{"compound": "OH⁻-mediated Ge–O bond cleavage in the GeF3-OSi(OH)3 cluster model of germanium silicate in aqueous solution", "system": "3 further explicit waters, etchant at 1 mol/L, associative path", "method": "ωB97M-V/SMD//B3LYP-D4", "remark": "this method missed its lab check; no saddle was found, so a constrained structure stands in for it", "TS1 electronic energy relative to the free reactants (Ge-O bond forms) [kJ/mol]": -102.4}
{"compound": "wet-etch step in which aqueous H2O2 breaks the Y-O bond of the Y2O3 cluster model YCl2(H2O)-OY(OH)2(H2O) while keeping its own O-O bond", "system": "3 further explicit waters, etchant at 1 mol/L, a path on which the metal first binds the new group", "method": "ωB97M-V/SMD//B3LYP-D4", "remark": "this method missed its lab check; includes the metal's uptake of water; the metal may hold too few waters; forms with a further bridge, which can be much lower, were left out", "TS1 electronic energy relative to the free reactants (Y-O bond forms) [kJ/mol]": -157.1, "Eel(TS3, Y–O breaking and H transfer) − Eel(separated reactants) [kJ/mol]": -141.8}
{"compound": "the aqueous cleavage of the Ga-N bond of Ga(OH)2(H2O)-NHGa(OH)2(H2O) (a cluster model of GaN) by HF2⁻ with NH4⁺", "system": "3 further explicit waters, etchant at 1 mol/L, its parts already together, a path on which the metal first binds the new group", "method": "ωB97M-V/SMD//B3LYP-D4", "remark": "this method missed its lab check; includes the metal's uptake of water; the metal may hold too few waters; forms with a further bridge, which can be much lower, were left out", "TS1 electronic energy relative to the free reactants (Ga-F bond forms) [kJ/mol]": -87.9}
{"compound": "oxidation of Si(OSiH3)2(SiH3)-H at its Si-H bond by the ClO⁻ anion in aqueous solution (Si native oxide cluster model)", "system": "3 further explicit waters, etchant at 1 mol/L, multistep oxidation", "method": "ωB97M-V/SMD//B3LYP-D4", "remark": "this method missed its lab check; no saddle was found, so a constrained structure stands in for it", "TS1 electronic energy relative to the free reactants (Si-O bond forms) [kJ/mol]": -35.8}
{"compound": "Al–O bond cleavage by Cl⁻ in the aluminum silicate cluster model Al(OH)2(H2O)-OSi(OH)3 in aqueous solution", "system": "3 further explicit waters, etchant at 1 mol/L, a path on which the metal first binds the new group", "method": "ωB97M-V/SMD//B3LYP-D4", "remark": "this method missed its lab check; includes the metal's uptake of water; the metal may hold too few waters; forms with a further bridge, which can be much lower, were left out", "ΔEel(separated reactants → TS1, Al–Cl formation + H transfer) [kJ/mol]": -30.7}
{"compound": "HF-mediated Si–O bond scission in aqueous Si(OH)3-OAl(OH)2(H2O) (a molecular model of aluminum silicate)", "system": "3 further explicit waters, etchant at 1 mol/L, associative path", "method": "ωB97M-V/SMD//B3LYP-D4", "remark": "this method missed its lab check; includes the metal's uptake of water; the metal may hold too few waters; forms with a further bridge, which can be much lower, were left out", "TS1 electronic energy relative to the free reactants (Si-F bond forms) [kJ/mol]": -65.2, "ΔE_elec of the first intermediate (adduct) vs. separated reactants [kJ/mol]": -67.7}
{"compound": "the aqueous cleavage of the Si-H bond of SiF3-H by F⁻ with NH4⁺", "system": "3 further explicit waters, etchant at 1 mol/L, its parts already together, associative path", "method": "ωB97M-V/SMD//B3LYP-D4", "remark": "this method missed its lab check; no saddle was found, so a constrained structure stands in for it", "TS1 electronic energy relative to the free reactants (Si-F bond forms) [kJ/mol]": -21.0}
{"compound": "aqueous cleavage of the In-O bond of In(OH)2(H2O)-OSn(OH)3 (a cluster model of an oxide of In, Ga, Zn or Sn, such as IGZO or ITO) by HF2⁻", "system": "3 further explicit waters, etchant at 1 mol/L, a path on which the metal first binds the new group", "method": "ωB97M-V/SMD//B3LYP-D4", "remark": "this method missed its lab check; includes the metal's uptake of water; the metal may hold too few waters; forms with a further bridge, which can be much lower, were left out", "ΔEel(separated reactants → TS1, In–F formation + H transfer) [kJ/mol]": -149.1, "electronic energy of the second transition state relative to the separated reactants (In-F forms and In-O breaks) [kJ/mol]": -177.5, "relative electronic energy of intermediate 2 with the bond uncleaved and a new ligand other than water at the metal center (separated reactants = 0) [kJ/mol]": -230.2}